Se in place of Ge or Si at the interface of Ge on Si0.25Ge0.75(001), 1.59×10¹⁴ per cm²; HSE06 (remark: the alloy is an ordered stand-in); substitutional impurity energy on the germanium site in the bulk region of Si$_{0.25}$Ge$_{0.75}$, referenced to the principal interface site 0.07 eV; solute energy measured from the principal interface site (substitutional for Ge, third Si$_{0.25}$Ge$_{0.75}$ atomic plane) 0.01 eV; ΔE (substituting for Ge in Si$_{0.25}$Ge$_{0.75}$ atomic layer 2, relative to the main interface site) 0.00 eV; total energy with the impurity replacing Ge in the interior of Ge minus that with it at the main interface site 0.11 eV
Pb in place of Ge or Si at the interface of Ge on Si(001), 1.69×10¹⁴ per cm²; HSE06; total energy with the impurity replacing Si in the interior of Si minus that with it at the main interface site 0.07 eV; total energy with the impurity replacing Si in the first atomic layer of Si minus that with it at the main interface site 0.02 eV; relative energy (Ge site in the 2nd Ge atomic layer vs. main interface site) 0.00 eV; total energy with the impurity replacing Ge in the interior of Ge minus that with it at the main interface site 0.00 eV
NiAl(001) film on GaAs(001) substrate, Ge on the Ga site at the interface, areal density 1.56 × 10¹⁴ cm⁻²; HSE06 (remark: an idealized interface; the same calculation in r2SCAN failed its lab check on Si and Ge); substitutional impurity energy on the gallium site in the bulk region of GaAs, referenced to the principal interface site 0.78 eV; energy with respect to the main interfacial site when substituting for gallium in the fourth atomic layer of GaAs 0.32 eV; ΔE (substituting for Ga in GaAs atomic layer 2, relative to the main interface site) 0.00 eV
Pt in place of Ti at the interface of C49-TiSi2(131) on Si(111), 1.3×10¹⁴ per cm²; HSE06 (remark: another sort of site lies lower; an idealized interface; the same calculation in r2SCAN failed its lab check); total energy with the impurity replacing Si in the first atomic layer of Si minus that with it at the main interface site -0.76 eV; relative energy of the impurity substituting for Ti in the first C49-TiSi$_2$ atomic layer, referenced to the main interface site 0.00 eV; ΔE(X_Ti, bulk C49-TiSi$_2$), referenced to the main interface site 2.26 eV
Ga_Si at the TiSi(001)/Si(111) interface, areal density 1.95 × 10¹⁴ cm⁻²; HSE06 (remark: the contact is strongly strained; an idealized interface; the same calculation in r2SCAN failed its lab check); total energy with the impurity replacing Si in the interior of Si minus that with it at the main interface site 1.04 eV; energy difference ΔE (substitutional site in the 3rd Si atomic plane minus main interfacial site) 0.52 eV; relative energy (Si site in the 2nd Si atomic layer vs. main interface site) 0.00 eV; substitutional impurity energy on the silicon site in the bulk region of TiSi, referenced to the principal interface site 0.54 eV
Pt-for-Mo substitution at the MoSi$_2$/Si interface, MoSi$_2$(110) ∥ Si(111), areal density 1.95 × 10¹⁴ cm⁻²; HSE06 (remark: another sort of site lies lower; a nearly equal site gives another shift; the contact is strongly strained; this method puts another site lower; a lone dopant may differ; an idealized interface; the same calculation in r2SCAN failed its lab check); ΔE vs. main interface site (Si site, MoSi$_2$ atomic layer 1) -0.44 eV; ΔE (substituting for Mo in MoSi$_2$ atomic layer 2, relative to the main interface site) -0.08 eV; substitutional impurity energy on the molybdenum site in the bulk region of MoSi$_2$, referenced to the principal interface site 1.81 eV
F in an interstitial site at the interface between NiGe(101) and the Ge(111) substrate, areal density 1.79 × 10¹⁴ cm⁻²; r2SCAN (remark: another sort of site lies lower; an idealized interface; this method failed its lab check); energy of the interstitial configuration in the interior of germanium, measured from the primary interface site 1.64 eV; E$_{rel}$ of the interface interstitial vs. the main interface site 0.00 eV; ΔE vs. main interface site (Ge site, NiGe atomic layer 1) 0.15 eV; substitutional impurity energy on the germanium site in the bulk region of NiGe, referenced to the principal interface site 2.42 eV; ΔE (main interface site → interstitial site in bulk NiGe) 2.78 eV; substitutional impurity energy on the nickel site in the bulk region of NiGe, referenced to the principal interface site 2.39 eV
Fe interstitial at the rough Si(001)/SiO$_2$ interface, areal density 1.69 × 10¹⁴ cm⁻²; HSE06 (remark: a nearly equal site gives another shift; energies inside the oxide are probably several eV too high; an idealized interface; this method failed its lab check); energy of the interstitial configuration in the interior of silicon, measured from the primary interface site -0.13 eV; E$_{rel}$ of the interface interstitial vs. the main interface site 0.00 eV; ΔE (main interface site → interstitial site in bulk SiO$_2$) 1.94 eV